Computed values

1. F diffusion into the Al-terminated NiAl(100) surface, 1.5 × 10¹⁴ F atoms/cm², from the preferred adsorption site to the preferred site up to 2.15 Å below the surface: r²SCAN+rVV10 + harmonic transition-state theory on rescaled rev-vdW-DF2 geometries and vibrations (remark: not checked against measurements) log10 k (k in s⁻¹) at 200 °C -41.8, log10 k (k in s⁻¹) at 300 °C -32.4, log10 k (k in s⁻¹) at 400 °C -25.8